First-principles data

Task: estimate the r2SCAN+U result for CaMn3Ga4O12 in Im-3.
Answer: ε2^inter(3 eV) 0.72 and ε2^inter(5 eV) 3.7

Task: estimate the r2SCAN+rVV10 result for PdSbSe4 in C2/m, No. 12.
Answer: ε2^inter(0.5 eV) 17, ε2^inter(0.75 eV) 17, ε2^inter(1 eV) 12, ε2^inter(1.25 eV) 16, ε2^inter(1.5 eV) 12 and ε2^inter(2 eV) 17

Q: What does DFT (r2SCAN) give for Rh4AlSi3 in R3?
A: The ε2^inter(3 eV) is 17 and the ε2^inter(5 eV) is 9.9.

Q: What does DFT (r2SCAN) give for HfTiN in Cmmm, No. 65?
A: The ε2^inter(3 eV) is 12 and the ε2^inter(5 eV) is 6.7.

Q: What does DFT (r2SCAN) give for Pd9In2Te in P4/mmm?
A: The ε2^inter(0.5 eV) is 58, the ε2^inter(0.75 eV) is 49, the ε2^inter(1 eV) is 49, the ε2^inter(1.25 eV) is 45, the ε2^inter(1.5 eV) is 36 and the ε2^inter(2 eV) is 27.

Task: estimate the DFT (r2SCAN) result for Y3Mg2Ir2PtZn in Amm2, No. 38.
Answer: ε2^inter(0.5 eV) 60, ε2^inter(0.75 eV) 46, ε2^inter(1 eV) 39, ε2^inter(1.25 eV) 38, ε2^inter(1.5 eV) 31 and ε2^inter(2 eV) 19

Q: What does DFT (r2SCAN) give for rock-salt HfN in Fm-3m?
A: The ε2^inter(0.5 eV) is 4.4, the ε2^inter(0.75 eV) is 1.9, the ε2^inter(1 eV) is 1.1, the ε2^inter(1.25 eV) is 0.79, the ε2^inter(1.5 eV) is 0.60 and the ε2^inter(2 eV) is 0.41.

Task: estimate the DFT (r2SCAN) result for NiRu4Al5 in P4/mmm.
Answer: ε2^inter(0.5 eV) 64, ε2^inter(0.75 eV) 30, ε2^inter(1 eV) 16, ε2^inter(1.25 eV) 9.9, ε2^inter(1.5 eV) 6.8 and ε2^inter(2 eV) 6.0